Within r2SCAN+rVV10, Hg3GaI (P1) is found to have a number of electrons in occupied 5d states per Hg atom of 10, an occupied Hg 5d band center relative to the Fermi level of -6.99 eV, a number of electrons in occupied 4s states per Ga atom of 1.6, an occupied Ga 4s band center relative to the Fermi level of -5.76 eV, a number of electrons in occupied 4p states per Ga atom of 2.1 and a number of electrons in occupied 5p states per I atom of 5.4.
Within DFT (r2SCAN), Dy1 Pt2 Si2 (I4/mmm, No. 139) is found to have a maximum ρλ over the transport axes of 12.5 ×10⁻¹⁶ Ω m².
C26H22Bi2Br6S4 (P-1) was studied in r2SCAN shifted to the HSE06 gap + spin-orbit coupling, where its refractive index at 589 nm in a direction 46° from the b axis equals 2.10, its refractive index n for 589 nm light polarised at 34° to the c axis equals 2.26 and its real part of the refractive index at 589 nm with the electric field 42° off the a axis equals 3.19.
Within DFT (r2SCAN), Cr1 Ir1 Rh6 (P4/mmm, No. 123) is found to have a G-modulus of 163 GPa, a Young's modulus of 407 GPa, a Poisson's ratio σ of 0.25, a crystallographic density D<sub>x</sub> of 13 g/cm3, an inverse volume compressibility of 268 GPa and a universal anisotropic index of 0.31.
Within DFT (r2SCAN), Ni5GeP2 (Immm) is found to have a maximum ρλ over the transport axes of 13.0 ×10⁻¹⁶ Ω m².
C<sub>2</sub>H<sub>7</sub>N<sub>4</sub>O<sub>5</sub>PZn (P2<sub>1</sub>/c, No. 14) was studied in r2SCAN+rVV10, where its average Zn Bader charge equals 1.39 e, its average C Bader charge equals 1.94 e, its average P Bader charge equals 3.86 e, its average O Bader charge equals -1.47 e, its average N Bader charge equals -1.33 e and its average H Bader charge equals 0.51 e.
Within r2SCAN+rVV10, C<sub>19</sub>H<sub>10</sub>O<sub>3</sub> (P-1, No. 2) is found to have a number of electrons in occupied 2p states per C atom of 2.6, an occupied C 2p band centre relative to the VBM of -5.35 eV, a number of electrons in occupied 1s states per H atom of 0.7, an occupied H 1s band centre relative to the VBM of -6.43 eV, a number of electrons in occupied 2p states per O atom of 4.2 and an occupied O 2p band centre relative to the VBM of -5.01 eV.
Within r2SCAN+rVV10, CoNbTe2 (P21/c) is found to have a N(E<sub>F</sub>) of 0.47 per eV per atom.
Ca2 Mn2 O7 (P-1, No. 2) was studied in r2SCAN+U, where its computed band gap equals 1.69 eV.
Fr4KF5 (I4/m) was studied in DFT (r2SCAN), where its ⟨V<sub>Bader</sub>⟩(Fr) equals 39.5 Å3, its ⟨V<sub>Bader</sub>⟩(K) equals 21.6 Å3 and its ⟨V<sub>Bader</sub>⟩(F) equals 18.5 Å3.
La3Fe7Al2 (R-3m) was studied in DFT (r2SCAN), where its largest magnetic moment from the spin density integrated over an atomic sphere equals 2.81 μB.
hexagonal BaVS<sub>3</sub> (P6<sub>3</sub>/mmc, No. 194) was studied in DFT (r2SCAN), where its colour parameter L* equals 58, its CIELAB a* equals -5, its CIELAB yellow-blue coordinate b* equals 2 and its CIELAB chroma equals 6.